DFT results

crystal, symmetry, case, theory, remark, substitutional energy [eV]
magnesium nickel oxide Mg₃NiO₄, "Pm3̄m, cubic", "Pd atom occupying a Ni lattice site, 1 in 8", r²SCAN, -, 2.34
AlBCu₂Se₄, "I4̄, tetragonal", "Pb atom occupying a B lattice site, 1 in 4", r2SCAN+rVV10, -, 0.90
gallium aluminum phosphide Ga₃AlP₄, "I4̄2m, tetragonal", "In atom occupying a Ga lattice site (site 2 of 2), 1 in 15", HSE, -, 0.50
FePt5, P-62m, "Mn substituting for Fe, 1 in 6", PET-OMat-S (machine-learned potential), -, -0.48
intermetallic Ba₂Ga₃Sn₅, "C222, orthorhombic", "Sb atom occupying a Sn lattice site (site 1 of 4), 1 in 15", HSE, -, -0.27
beryllium oxide, "P4₂/mnm, tetragonal", "Fe atom occupying a Be lattice site, 1 in 16", r²SCAN, -, 4.95
intermetallic SrAuAg, "Pnma, orthorhombic", "La atom occupying a Sr lattice site, 1 in 8", MS1, doubtful: it includes the strain energy of another functional's geometry, -0.18
C14 HfFe2, P63/mmc, "Ti substituting for Hf, 1 in 12", GGA-PBEsol, doubtful, 0.12
hafnium nickel silicide Hf₂Ni₁₂Si₇, "P3̄, trigonal", "As atom occupying a Si lattice site (6-fold site), 1 in 14", PET-MAD-S 1.6 (machine-learned potential), -, 0.38
Zr8In2C3N3, P-3m1, "Hf substituting for Zr (next to 6 C), 1 in 24", r2SCAN+SOC, doubtful: it includes the strain energy of another functional's geometry, -0.11
Al₇As₇InSb, "Cm, monoclinic", "P atom occupying an As lattice site (site 1 of 7), 1 in 21", DFT-LDA, doubtful: it includes the strain energy of another functional's geometry, -0.18
Zn7Se2Te5, Cm, "Bi substituting for Te (site 1 of 5), 1 in 15", r2SCAN+SOC, doubtful: it includes the strain energy of another functional's geometry, 2.03
intermetallic Ca₂Ag₅Zn₂, "P4/mmm, tetragonal", "Cd atom occupying a Zn lattice site, 1 in 8", r2SCAN+SOC, doubtful: it includes the strain energy of another functional's geometry, 0.16
Pt2Ni2Cu2Al9, P-3m1, "Ga substituting for Al (next to 6 Ni), 1 in 27", optB88-vdW, doubtful: it includes the strain energy of another functional's geometry, 0.55
Hg₂SeTe₃Zn₂, "Pm, monoclinic", "Cl atom occupying a Se lattice site (site 1 of 2), 1 in 4", r2SCAN+D3(BJ), doubtful, 0.12
mitrofanovite Pt3Te4, R-3m, "Ti substituting for Pt (next to 6 Te), 1 in 12", r²SCAN, -, -0.19
intermetallic SrScPt₂In, "I4̄m2, tetragonal", "Zr atom occupying a Sc lattice site, 1 in 5", HSE, -, 0.59
aluminum carbide Al₃C, "R3̄m, rhombohedral", "Ga atom occupying an Al lattice site (12-fold site), 1 in 21", GGA-PBEsol, -, -0.16
iridium tin selenide IrSnSe₄, "C2/m, monoclinic", "Cl atom occupying a Se lattice site (next to 1 Ir and 2 Sn), 1 in 24", rVV10, -, -1.29
intermetallic BaPd₂Al, "R3̄m, rhombohedral", "Pb atom occupying an Al lattice site, 1 in 8", r²SCAN, -, 0.88
intermetallic Ba₃In₅, "P6₃/mmc, hexagonal", "Zn atom occupying an In lattice site (3-fold site), 1 in 20", r2SCAN+SOC, doubtful: it includes the strain energy of another functional's geometry, 0.73
MgSn5Te6, C2/m, "Au substituting for Sn (site 2 of 3), 1 in 15", PET-MAD-S 1.6 (machine-learned potential), -, 0.89
cobalt aluminum germanide Co₂AlGe, "P4/mmm, tetragonal", "Si atom occupying a Ge lattice site, 1 in 8", r²SCAN, -, -0.93
Al₃As₅In₄P₂, "Cm, monoclinic", "Si atom occupying an As lattice site (site 1 of 5), 1 in 15", HSE, -, 2.35